DFT results

Within PBEsol ΔSCF on r2SCAN+rVV10 geometries, a surface Co atom (bonded to 7 Si, and to I of the adsorbate; 0.5 Å below the adsorbate-free surface's top heavy atom; one of 3 alike) beside intact adsorbed SiI4 on Si-terminated bare CoSi2(111) surface (outermost trilayer Si-Co-Si) (adsorbate coverage of 0.91 per nm²) (remark: its lab check passed, but had no case like this; at best metastable, as a reacted form is lower) is found to have a Co 2p3/2 BE shift from the substrate signal of -0.25 eV.
A surface Co atom (bonded to 9 Co, and to Cl and Sn of the adsorbate; 0.1 Å above the adsorbate-free surface's top heavy atom) beside reacted SnCl4 (split into Sn (on Co) and 4 × Cl (on Co)) on clean (0001) surface of cobalt (adsorbate coverage of 1.19 per nm²) was studied in r2SCAN ΔSCF on r2SCAN+rVV10 geometries (remark: its lab check passed, but had no case like this; other products may be lower; about the mean of a spin-split line), where its Co 2p3/2 BE shift from the substrate signal equals -0.14 eV, its initial-state contribution to the Co 2p3/2 core-level shift relative to the substrate peak equals -0.15 eV and its ΔBE_final(Co 2p3/2) vs. substrate peak equals 0.01 eV.